HISS predicts that a single oxygen vacancy co-decorated with H and F near the amorphous Al2O3/amorphous InGaZnO4 heterointerface (0.2 Å into the amorphous InGaZnO4 from interface 1) (remark: one site in one model; a lower structure may be missing; not checked against measurements) has a passivation reaction energy (negative if exothermic) exchanging atoms with H2 molecules and F2 molecules (Fermi level at mid-gap of amorphous InGaZnO4) of -5.10 eV and a passivation reaction energy (negative if exothermic) from HF (Fermi level at mid-gap of amorphous InGaZnO4) of -2.06 eV.